Calculated properties

Compound, Space group, Functional, Be K-edge XLD [Mb], BSE depth of the lowest-energy Be K-edge XAS peak below the CBM [eV]
BeNF7, R3m, BSE on r²SCAN, 18.600, 0.5